SiF2 adsorbed on α-cristobalite SiO2(101) with 4.9 single silanols per nm², coverage 0.61 per nm², intact by r²SCAN+rVV10 (remark: at best metastable, as a reacted form is lower in r2SCAN+rVV10) => d_min(Si_ads-O_surf) 2.08 Å, length of the shortest O-H···F H-bond, measured from the surface H atom to the acceptor 1.80 Å, largest adsorption-induced change in Si-F bond length 0.051 Å
O-site N dopant in low-density a-InGaZnO4 (5.24 g/cc), O site, originally CN = 4 with r(Ga–O) = 1.86, 1.90 Å and r(Zn–O) = 2.03, 2.27 Å by HSE06 (relaxed in HSE06) (remark: a learned potential made the glass; not checked against measurements, and a related check on crystals missed; one site in one model) => (1−/0) thermodynamic transition level below the conduction band edge 1.39 eV, (1−/0) thermodynamic transition level above the valence band edge 1.11 eV